We ran optB88-vdW//rev-vdW-DF2 on dissociation of adsorbed cyclo[C(CH<sub>2</sub>CH<sub>3</sub>)(SiI<sub>3</sub>)CHCHCHCH] into cyclo[C(CH<sub>2</sub>CH<sub>3</sub>)(SiI<sub>2</sub>)CHCHCHCH]* and I* on Ni/Si-terminated NiSi(111) (remark: not checked against measurements) and found that its reaction energy with each species adsorbed separately is -1.79 eV.
When As substituting for C at the (0001) single Shockley-type stacking fault, (3,1) in Zhdanov notation, in SiC in P6<sub>3</sub>mc (4H, Zhdanov sequence towards the Si face, q = +1) is calculated with PBEsol on rescaled r2SCAN geometries (VASP) (remark: not checked against measurements; uncertain by about 0.005 eV from the potential step across the fault), the energy change on moving the guest from a bulk cubic site on its lower-energy side of the polar fault to the site nearest the fault plane (negative if bound) is 0.108 eV and the energy change on moving the guest from a bulk cubic site on its lower-energy side of the polar fault to the lowest-energy site near the fault (negative if bound) is 0.012 eV.